First-principles data

intermetallic PtPdNi2 (R-3m), spins ferromagnetic by DFT (r2SCAN) → DOS near EF (about ±0.4 eV) 1.071 states/eV per atom, degree of spin polarisation around EF -43.79 %, maximum spin magnetic moment on a single atom 0.958 μB